Task: estimate the HSE06 result for IrRu7 (P4/mmm).
Answer: D(E) averaged from about 0.2 eV below to about 0.2 eV above E_F 0.701 states/eV per atom, spin polarisation of the electronic states near the Fermi level -7.55 % and largest local magnetic moment (spin contribution) 1.078 Bohr magnetons